Within DFT-PBE, AuAlAsBr (space group R3m) (remark: without LO-TO splitting) is found to have an ω$_{max}$(Γ) of 364 cm⁻¹.
Within SevenNet-0 (machine-learned potential), MgAu$_{4}$Sn (space group F-43m) (remark: without LO-TO splitting) is found to have an ω$_{max}$(Γ) of 202 cm⁻¹.
WS$_{3}$ (space group Pm-3m) ((001) in-plane biaxial strain of +1.5%) was studied in optB88-vdW (remark: without LO-TO splitting), where its ω$_{max}$(Γ) equals 363 cm⁻¹.
TiMo (space group Cmmm) (+0.5% uniaxial strain along [010]) was studied in EAM (force field) (remark: doubtful: it relaxed to a cell whose proportions differ from the given one's by over 8%; without LO-TO splitting), where its ω$_{max}$(Γ) equals 293 cm⁻¹.
TiSn$_{3}$S$_{8}$ (space group R-3m) (fixed HfSn$_{3}$S$_{8}$ cell) was studied in MACE-MPA-0 (machine-learned potential) (remark: without LO-TO splitting), where its ω$_{max}$(Γ) equals 308 cm⁻¹.
Within SevenNet-l3i5 (machine-learned potential), a sheet of MoS$_{2}$ (-1.6% equibiaxial in-plane strain) (remark: without LO-TO splitting) is found to have an ω$_{max}$(Γ) of 475 cm⁻¹.
AgCuZrS3 (space group Cmcm) was studied in PET-OMat-S (machine-learned potential) (remark: without LO-TO splitting), where its ω$_{max}$(Γ) equals 329 cm⁻¹.
In2GaNAs2 (space group Imm2) was studied in DFT (LDA) (remark: without LO-TO splitting), where its ω$_{max}$(Γ) equals 504 cm⁻¹.
Within AM05, L12 TiPt$_{3}$ (remark: doubtful: the differences between the cells may be largely numerical noise or rounding; without LO-TO splitting) is found to have an ω$_{max}$(Γ) of 194 cm⁻¹.
Ag$_{3}$Au$_{3}$Pb$_{2}$ (space group R3m) was studied in PET-OMat-S (machine-learned potential) (remark: without LO-TO splitting), where its ω$_{max}$(Γ) equals 106 cm⁻¹.
Within PBE+D3(BJ), WMo$_{3}$S$_{8}$ (space group P-6m2) (remark: without LO-TO splitting) is found to have an ω$_{max}$(Γ) of 469 cm⁻¹.
Within PET-OMat-S (machine-learned potential), TiW$_{3}$Si$_{8}$ (space group Immm) (remark: without LO-TO splitting) is found to have an ω$_{max}$(Γ) of 404 cm⁻¹.